First-principles data

When zircon-type YbVO₄ is calculated with HSE06, the maximum spin magnetic moment on a single atom is 0.952 Bohr magnetons.
We ran LDA on Mn2GeBr6 (space group C2/m) and found that its maximum spin magnetic moment on a single atom is 4.339 Bohr magnetons.